Calculated properties

wurtzite InN (space group P6_3mc, #186) (under +1.8% shear between [1-100] and [11-20]) was studied in PET-OMAD-S+D3(BJ) (machine-learned potential), where its strain energy equals 0.730 meV atom⁻¹ and its shear stress component equals 0.852 GPa.
Within r2SCAN, Sc4Se3STe2 (space group C2) (+1% biaxial strain in the (010) plane) is found to have a strain energy of 2.038 meV atom⁻¹ and an average of the two in-plane principal stresses (tension taken as positive) of 1.213 GPa.
Within r2SCAN, NaBiHf2O6 (space group Imm2) (+2% uniaxial strain along [001]) is found to have a strain energy of 2.741 meV atom⁻¹ and a longitudinal stress in uniaxial tension (+) or compression (−) of 3.308 GPa.
SSe3Sn5Te (space group R3m, #160) (uniaxial [0001] strain of +1.5%) was studied in SG4, where its strain energy equals 0.810 meV atom⁻¹ and its longitudinal stress in uniaxial tension (+) or compression (−) equals 0.686 GPa.